First-principles data

Compound  Symmetry  System  Functional  Remark  A_iso(⁴⁷Ti) [MHz]  Axial component of the ⁴⁷Ti hyperfine tensor, (A∥ − a_iso)/2 [MHz]  ⁴⁷Ti QCC [MHz]  net spin within the atom's Voronoi cell [electrons]
anatase TiO₂  I4₁/amd, tetragonal  Al_{Ti}–F_{O} complex, charge +1, spin 1/2, about C1 symmetry, nucleus: Ti with 6 O at 1.88 to 2.28 Å, 2.28 Å from the atom with the most spin  DD-PBE0 on HSE06 geometries  a lower, rearranged state exists  1.66  -0.05  27.5  -0.011